Simulation summary

palmierite-type Ba3V2O8(0001) covered by MAX-phase Ti2AlN(0001) by r2SCAN+rVV10 -> shortest distance across 2.03 Å, interface dipole 4.36 eV
α-BiTaO4(110) on a hexagonal BN(0001) substrate by r2SCAN+rVV10 with HSE06 band edges -> valence offset (film less substrate) -0.821 eV, conduction offset (film less substrate) -2.12 eV
Im-3m V(110) on F-43m AlAs(110) by r2SCAN+rVV10 -> shortest distance across 2.48 Å, interface dipole 0.974 eV
rhombohedral RbHoS2(10-14) on a cubic BaSnO3(110) substrate by r2SCAN+rVV10 with HSE06 band edges (remark: 4f levels left out) -> valence offset (film less substrate) 2.29 eV, conduction offset (film less substrate) 2.86 eV
monoclinic SrGeO3(10-1) covered by bcc W(100) by r2SCAN+rVV10 (remark: this method failed a lab check: work of separation) -> work of separation 2.29 J/m²
Fm-3m TiN(100) on P4/nmm LaOF(101), fit 2 by r2SCAN+rVV10 (remark: this method failed a lab check: work of separation) -> work of separation 0.728 J/m²
P21/c MoO2(010) on R-3m B6O(0001) by r2SCAN+rVV10 with HSE06 band edges (remark: this method failed a lab check: a barrier's change between two metals on one substrate) -> electron barrier 0.215 eV, hole barrier 2.59 eV
CdTe/Cd0.125Mg0.875Te heterojunction on CdTe(110) by HSE06 with spin–orbit coupling -> electron barrier from the first layer into the second 0.773 eV, hole barrier from the first layer into the second 0.569 eV, computed first layer's gap 1.27 eV, computed second layer's gap 2.61 eV
orthorhombic Si2N2O(100) on a tetragonal CuInSe2(101) substrate, lattice match 2 by r2SCAN+rVV10 with HSE06 band edges -> valence offset (film less substrate) -1.72 eV, conduction offset (film less substrate) 4.19 eV
spinel MgSc2S4(100) covered by bcc Ta(100) by r2SCAN+rVV10 -> shortest distance across 2.51 Å, interface dipole -1.51 eV
rhombohedral CaPdF6(01-12) covered by orthorhombic InGaN2(010) [wurtzite (10-10)] by r2SCAN+rVV10 -> work of separation 1.03 J/m², shortest distance across 1.93 Å, interface dipole -0.998 eV
Ga4GeSb2Se (I-42m) by r2SCAN+rVV10 -> shear modulus 35 GPa, Young's modulus 87 GPa
GaP/GaAs0.875P0.125 heterojunction on GaP(110) by HSE06 with spin–orbit coupling -> electron barrier from the first layer into the second -0.279 eV, hole barrier from the first layer into the second -0.701 eV, computed first layer's gap 2.22 eV, computed second layer's gap 1.24 eV
GaAs/In0.3125Al0.6875P heterojunction on GaAs(001) by HSE06 with spin–orbit coupling -> electron barrier from the first layer into the second -0.00485 eV, hole barrier from the first layer into the second 0.787 eV, computed first layer's gap 1.30 eV, computed second layer's gap 2.09 eV
Fm-3m BaO(100) on Pnma SrH2(001) by r2SCAN+rVV10 -> work of separation 0.748 J/m², shortest distance across 2.47 Å, interface dipole -0.900 eV
bcc W(100) covered by rock-salt ErAs(100), lattice match 2 by r2SCAN+rVV10 -> work of separation 2.69 J/m², shortest distance across 2.56 Å, contact potential -0.391 eV
Fe3V–amorphous HfO2 interface by r2SCAN meta-GGA (remark: a learned potential made the glass; this method failed a lab check: effective work function on HfO₂) -> effective work function 4.02 eV
P4/nmm SrTiN2(001) on P63/mmc Al5C3N(0001) by r2SCAN+rVV10 with HSE06 band edges -> valence offset (film less substrate) -0.589 eV, conduction offset (film less substrate) -0.973 eV
La3Ga8 (Immm) by r2SCAN meta-GGA -> volume 22.1 Å³ per atom
CdTeI (C2/m) by an estimate of the branch point (r2SCAN+rVV10) -> height of the branch point above the valence-band top 0.69 eV
Ir(111)/Nb2O5(110) (B-type pentoxide type) interface by r2SCAN+rVV10 -> spacing 2.12 Å
ordered In0.5Al0.5N (Pna21) by derived from HSE06 and from an estimate of the branch point (r2SCAN) -> shifted height of the branch point above the conduction-band bottom -0.315 eV
Ba4P2O (Cmce) by HSE06 hybrid DFT -> computed least direct gap 1.59 eV, computed band gap with spin-orbit coupling 1.59 eV
2D heterostructure LaOBr/ZrSeS by r2SCAN+rVV10 -> binding energy 11.3 meV/Å², spacing 3.43 Å, interface dipole -0.0796 eV